{"formula": "Ag6F14Zn3", "sg": "No. 143", "xc": "r2SCAN meta-GGA", "B/G": 4.37, "longitudinal elastic wave velocity (v_l) [km/s]": 3.72, "transverse elastic wave velocity v_t [km/s]": 1.56, "mean acoustic wave velocity [km/s]": 1.76, "Debye temperature T_D [K]": 221, "glass limit of κ_lat [W m⁻¹ K⁻¹]": 0.68}